Crystal & Symmetry & Case & Theory & Remark & Result \\
\hline
titanium & P6$_{3}$/mmc, hexagonal & point defect He$_{i}$, energetically preferred site, He with 3 neighboring Ti & r²SCAN & - & smallest ħω of the three localized He modes in a rigid host lattice 46 meV; He vibrational energy ħω (middle of three modes, frozen host lattice) 86 meV; ħω_max of the three He modes (fixed host) 86 meV \\
cubic yttrium sesquioxide & Ia$\bar{3}$, cubic & zinc–vacancy pair moving on the yttrium sublattice, path: the lowest for long-range travel, charge -4 & HSE06 & the pair may not be bound; not checked against measurements & migration energy 2.52 eV \\
2H-tungsten(IV) selenide & P6$_{3}$/mmc, hexagonal & point defect V$_{W}$, spin magnetic moments of 3 and 2 μB in charge states -1 and -2, respectively & DD-r2SCAN & the spin is unsure; a lower electronic state was found; an unsure charge correction; such values missed their lab check & relaxation energy in charge state -1, from the equilibrium geometry of charge state -2 0.12 eV; Huang-Rhys parameter for charge state -1, from the relaxed geometry of charge state -2 12; effective phonon frequency ħΩ for charge state -1 in the -1/-2 configuration coordinate diagram 10 meV; relaxation energy in charge state -2, from the equilibrium geometry of charge state -1 0.14 eV; Huang-Rhys parameter for charge state -2, from the relaxed geometry of charge state -1 13; effective phonon frequency ħΩ for charge state -2 in the -1/-2 configuration coordinate diagram 10 meV \\
bixbyite diindium trioxide & Ia$\bar{3}$, cubic & point defect P$_{O}$, charge +2, spin 1/2, about C1 symmetry, nucleus: In with 4 O at 2.07 to 2.17 Å and 1 P at 2.36 Å, 2.36 Å from the atom with the most spin & HSE06 & this charge is never the stable one; the isotropic part lacks core polarization & smallest-magnitude principal value of the ¹¹⁵In hyperfine tensor -86.8 MHz; ¹¹⁵In A-tensor principal component (middle in magnitude) -97.8 MHz; principal ¹¹⁵In hyperfine coupling constant of largest magnitude -105 MHz \\
amorphous In-Ga oxide (In:Ga = 1:5) & - & O atom (bonded to 1 In and 2 Ga at 1.86 to 2.20 Å) (the higher in coupling of 2 such), defect-free, quenched sample 8 & r²SCAN & such values missed their lab check; a learned potential made the glass & C_Q (e²qQ/h) of ¹⁷O 4.89 MHz; η (EFG) 0.31 \\
Ga-Zn-O in the amorphous phase (Ga:Zn at. ratio 1:5) & - & Ga atom (bonded to 4 O; 3.33 Å from the defect) at an O vacancy (charge +2; the missing O was bonded to 2 Ga and 1 Zn; nearest metals Ga at 2.1 Å, Zn at 2.6 Å, Zn at 3.0 Å, Ga at 3.3 Å and Zn at 3.4 Å) & r²SCAN & such values missed their lab check; a learned potential made the glass & ⁷¹Ga quadrupolar coupling constant C_Q 13.1 MHz; η (EFG) 0.71 \\
ditantalum carbide & P$\bar{3}$m1, trigonal & dissolved In, rich limits from the elemental reference phases or the onset of spontaneous vacancy formation, neglecting secondary compound phases & optB86b-vdW on r2SCAN geometries & not checked against measurements & Q$_{int}$ (equilibrium, Ta-rich, from the most stable site) 8.30 eV; Q$_{int}$ (equilibrium, C-rich, from the most stable site) 9.30 eV \\
dissociation of adsorbed Al(C$_{2}$H$_{5}$)$_{3}$I into Al(C$_{2}$H$_{5}$)$_{3}$* and I* on Al-terminated ZrAl$_{3}$(110) (D0₂₃ structure) & - & - & r2SCAN+rVV10//rev-vdW-DF2 & the same calculation in rev-vdW-DF2 missed its lab check; only an estimate, as no saddle converged & energy barrier for the surface reaction from the adsorbed initial state 0.72 eV \\
gallium mononitride & P6$_{3}$mc, hexagonal & Ca on Ga's site at the perfect basal screw dislocation, Burgers vector 1/3⟨11-20⟩, line along ⟨11-20⟩, core structure: shuffle set, in the middle of a six-membered ring, one defect per 12.7 Å of line & r²SCAN & not checked against measurements & core-site defect level (0/-1) above bulk E$_{v}$ 0.40 eV; Fermi level above the bulk VBM at which the defect in the bulk changes between charge states 0 and -1 0.19 eV \\
hydroxylated (101) face of α-cristobalite SiO$_{2}$ with 4.9 OH nm⁻² present as single silanols & - & band of the Hf-S stretch of SH bonded to Hf (mixed with the torsion of SH bonded to Hf; one mode per cell) at the reacting site after the step O-HfBr3* + H2S → O-HfBr2(SH)* + HBr (earlier: HfBr4 binds at O-H and loses Br as HBr), 1.6 nm² supercell & HSE06-D3(BJ) & not checked against measurements; the product may have lower forms; less sure, as it couples to atoms that were held & integrated IR absorption intensity per cell, polarised along the surface normal 0.0 km/mol \\
silicon dangling bond back-bonded to three silicon atoms near the interface of HfO$_{2}$ with Si(001) & - & 0.7 Å into the Si from interface 2, the lower (001) face of Si against HfO2, total charge 0, reaction: Si• + H2O → Si-OH + H & LC-ωPBE & one path at one site in one model; the bonds that change differ from those named; the released atom ends up bonded, not free; only one step of a longer route, starting from an intermediate; not checked against measurements & reverse barrier 1.87 eV \\
interstitial O in amorphous InGaZnO4 of low density (5.24 g/cm³) & - & at a site where it rests at charge 0 as a peroxide ion, with O bonded to Ga at 1.94 Å, Ga at 1.97 Å, and O bonded to Zn at 1.97 Å, In at 2.34 Å, Fermi level at the conduction band minimum, against ½O2 & HSE06 (relaxed in HSE06) & a learned potential made the glass; not checked against measurements, and a related check on crystals missed; one site in one model; a lower form exists; includes a lasting rearrangement of the glass & formation energy at charge -2 -0.91 eV \\
monoclinic HfO2 & P21/c & interstitial W, net spin 1 μB at charge +3 and 0 μB at charge +2 & DD-r2SCAN & - & mass-weighted displacement ΔQ between charge states +3 and +2 2.59 amu^½ Å; largest atomic displacement between the +3 and +2 charge states 0.11 Å \\
lone Mg adatom at a step of Ag(100) whose edge runs along a close-packed row & - & - & transition-state theory on PBEsol with r2SCAN+rVV10's prefactor & the same calculation in r2SCAN+rVV10 missed its lab check on barriers; the prefactor is assumed, and may be tenfold off & interlayer mass-transport rate per path, exchange mechanism, downward, at 25 °C 260000 s⁻¹; interlayer mass-transport rate per path, exchange mechanism, downward, at 100 °C 7.4e+06 s⁻¹; interlayer mass-transport rate per path, exchange mechanism, downward, at 250 °C 3.4e+08 s⁻¹; interlayer mass-transport rate per path, exchange mechanism, downward, at 400 °C 2.9e+09 s⁻¹ \\
reactant complex of the gas-phase reaction Mo(MeCp)(CO)(NO) + Si(OH)(OSiH3)3 → MoH(OSi(OSiH3)3)(MeCp)(CO)(NO) & - & singlet; second reactant: a molecular model of a lone silanol; surface modeled: silica & ωB97M-V//ωB97X-D3(BJ) & not checked against measurements & ΔH(298 K) relative to separated reactants -170.7 kJ mol⁻¹ \\
cobalt metal & Fm$\bar{3}$m, cubic & N-O pair (interstitial N and interstitial O), supercell: 108 sites, separation: 2.54 Å, shared host neighbors: 2, Co neighbors: 6 for N, 6 for O & r²SCAN & - & relaxation volume difference ΔΩ$_{rel}$ (pair minus sum of isolated defects) 0.2 Å3; max. displacement of a matrix atom 0.25 Å; net Bader charge of nitrogen -1.22 e; minimum N-Co distance 1.86 Å; net Bader charge of oxygen -1.16 e; minimum O-Co distance 1.92 Å \\
the reaction MoNBr2* → MoBr2* + N* on Mo/N-terminated β-Mo2N(001) & - & - & harmonic transition-state theory on rev-vdW-DF2 & this method missed its lab check on barriers; a lower path, on which other bonds change too, may exist; a much lower path may exist & log10 of the forward rate constant in s⁻¹ at 200 °C 0.3; log10 of the forward rate constant in s⁻¹ at 300 °C 2.5; log10 of the forward rate constant in s⁻¹ at 400 °C 4.1; log10 of the backward rate constant in site⁻¹ s⁻¹ at 300 °C and unit coverages 1.3 \\
monoclinic P21/c ZrO$_{2}$ with 3.12% cation-site Be doping and 1.56% of O sites vacant for charge compensation & - & Zr$_{31}$BeO$_{63}$ SQS supercell, one configuration, matched to the polar phase's (001) plane at -2% biaxial strain, own lowest-energy orientation & PBEsol & not checked against measurements & energy above the polar Pca2_1 film -58.9 meV per formula unit \\
carbon & Fd$\bar{3}$m, cubic & point defect Zr$_{C}$, charge -1, spin 1/2, about D2d symmetry, nucleus: Zr with 12 C at 1.93 to 2.60 Å, part of the defect and with the most spin & r2SCAN on HSE06 geometries & - & atomic spin population (Voronoi partitioning) 0.419 electrons \\
4H-carborundum & - & point defect Au$_{Si}$, 4H polytype, charge -2, spin 1/2, on the hexagonal site of Si, about Cs symmetry, nucleus: C with 4 Si at 1.87 to 1.90 Å, 4.76 Å from the atom with the most spin, mean of 2 alike & PBEsol on HSE06 geometries & - & isotropic ¹³C hyperfine coupling constant 12.1 MHz; b(¹³C) (where A∥ = a + 2b) 5.51 MHz; atomic spin population (Voronoi partitioning) 0.048 electrons \\
cubic scandium sesquioxide & Ia$\bar{3}$, cubic & (V$_{O}$–H$_{i}$) defect complex, charge state -1, C1 symmetry & HSE06 at r2SCAN's lattice & - & average distance between the defect H and its 2 neighbouring Sc atoms in a supercell of 80 lattice sites sampled at a single k-point 1.985 Å \\
reaction Ru(tmm)(CO)3* → Ru(CO)3* + tmm* on Al-terminated RuAl(100) precovered with 5.0 C2H5 per nm² & - & 1.61 nm² cell, tmm: trimethylenemethane & rev-vdW-DF2 & this method missed its lab check on clean surfaces' barriers; DFT didn't follow the whole path; it binds differently on the clean surface; the clean surface's value is doubtful & transition-state destabilization relative to the clean surface, both energies referenced to the gas (positive = less stable) 2.62 eV \\
transition state in the aqueous cleavage of the Ge-Ge bond of Ge(GeH3)3-GeH3 (a cluster model of germanium) by HF2⁻ with NH4⁺ & - & 3 further explicit waters, etchant at 1 mol/L, its parts already together, direct path with no adduct; at this point: Ge-F forms, Ge-Ge breaks and H transfer & ωB97M-V/SMD//B3LYP-D4 & - & Wiberg index of the scissile Ge–Ge bond to the leaving group 0.27; IAO partial charge of the central Ge 0.34 e; q$_{IAO}$(leaving Ge) -0.24 e; Wiberg bond order (WBO) of the forming germanium–fluorine bond 0.41 \\
α-Al2O3 & R-3c & F on O's site next to Mg on Al's site, charge -1, spin 1/2, about C1 symmetry, nucleus: F with 1 Al at 1.73 Å and 1 Mg at 1.94 Å, part of the defect, 2.62 Å from the atom with the most spin & PBEsol on HSE06 geometries & this charge is never the stable one & atomic spin population (Voronoi partitioning) 0.142 electrons \\
In-Zn-O in the amorphous phase (In:Zn at. ratio 2:1) & - & O atom (bonded to 4 In at 2.12 to 2.40 Å), no defects, quench #4 & r²SCAN & such values missed their lab check; a learned potential made the glass; the sign means little, as η is near 1 & C_Q (e²qQ/h) of ¹⁷O 2.33 MHz; η (EFG) 0.95 \\
1L WS$_{2}$ covered by amorphous HfO$_{2}$ & - & O dangling bond (backed by one Hf) (charge +1; 2.5 Å into the amorphous HfO2 from the interface; nearest its centre are O at 0.0 Å, O at 1.4 Å and Hf at 2.0 Å) in a stack & PBEsol on HSE06+D3(BJ) geometries & atoms' shifts narrowly missed their lab check; one small model of the interface; atoms move off their sites & defect-induced initial-state O 1s binding-energy shift for one atom 3.4 Å from the defect center (higher-valued of 2 site types at that distance) 0.18 eV; defect-induced O 1s BE shift in the initial-state approximation (one atom, 3.5 Å from the defect center) 0.00 eV; initial-state ΔBE(O 1s) due to the defect (single atom, lower ΔBE of 2 site types 3.6 Å from defect center) 0.21 eV; defect-induced initial-state O 1s binding-energy shift for one atom 3.6 Å from the defect center (higher-valued of 2 site types at that distance) 0.35 eV \\
amorphous oxide with a metal composition of In:Ga:Zn = 10:1:1 & - & O atom (bonded to 4 In at 2.13 to 2.28 Å) (the higher in coupling of 2 such), no defects, quench #6 & HSE06 on r2SCAN geometries & such values missed their lab check; a learned potential made the glass & C_Q (e²qQ/h) of ¹⁷O 1.54 MHz \\
Ru$_{30}$W$_{45}$C$_{25}$ (amorphous) & - & liquid-quenched & r2SCAN on PBEsol geometries & a learned potential made the glass & total DOS per atom at the Fermi energy 0.55 states/(eV atom) \\
rupture of the Mo–N linkage of MoO$_{2}$(OH)-NHMoO$_{2}$OH, a molecular model of the oxidised molybdenum nitride surface, by the F⁻ anion in aqueous medium & - & 3 additional explicit H₂O, etchant at 1 mol L⁻¹, path starting with binding of the new group at the metal center & r2SCAN-D4/SMD//B3LYP-D4 & this method missed its lab check; the change with temperature is unreliable; the metal has fewer neighbors than in many solids, so may react far more easily than its film; the metal may hold too few waters; ωB97M-V's barriers on metals are below measured ones; forms with a further bridge, which can be much lower, were left out & log10 of the per-bond transition state theory rate in s⁻¹ at 80 °C in 1 M etchant 10.4 \\
added Fe atom in a-HfO$_{2}$ & - & total cell charge +1, mean over cells of the lowest-energy site & r²SCAN & this method missed its lab check; a learned potential made the glass & shortest Fe–X distance (X = any atom) 2.02 Å \\
oxidative addition Ir(CH$_{2}$CHCH$_{2}$)(CO)$_{3}$(g) + CH$_{3}$OH(g) → IrH(CH$_{2}$CHCH$_{2}$)(CH$_{3}$O)(CO)$_{3}$(g) & - & - & transition-state theory with Eckart tunneling on ωB97M-V//ωB97X-D3(BJ) & this method missed its lab check on rates; may be far slower at low pressure & base-10 logarithm of the limiting high-pressure rate constant k$_{∞}$ in cm³ molecule⁻¹ s⁻¹ at 100 °C -40.3; base-10 logarithm of the limiting high-pressure rate constant k$_{∞}$ in cm³ molecule⁻¹ s⁻¹ at 200 °C -34.9; base-10 logarithm of the limiting high-pressure rate constant k$_{∞}$ in cm³ molecule⁻¹ s⁻¹ at 300 °C -31.3; base-10 logarithm of the limiting high-pressure rate constant k$_{∞}$ in cm³ molecule⁻¹ s⁻¹ at 400 °C -28.7 \\
shorted metal-ferroelectric-metal structure of Pca2_1 Hf$_{0.5}$Zr$_{0.5}$O$_{2}$(001) with O-terminated RuO$_{2}$(100) as top and bottom electrodes & - & 8 cation planes thick, ordered alloy, rutile RuO2 strained to fit the film, abrupt single-domain model, polarization counted from cubic fluorite, with 1 O added for each outermost cation at its top interface, polarized away from the top interface, at the interface that the polarization points away from & r2SCAN+rVV10 & not checked against measurements; the film reconstructed here & interplanar distance from the film's interfacial cation layer to the nearest electrode plane 2.21 Å; corrugation of the electrode plane nearest the film 0.63 Å; areal charge density σ of the nearer electrode half from Bader analysis 1.37 e/nm²; average Bader charge of the film's outermost O atoms -0.75 e; maximum height of the film's O atoms above its outermost cation plane 1.69 Å \\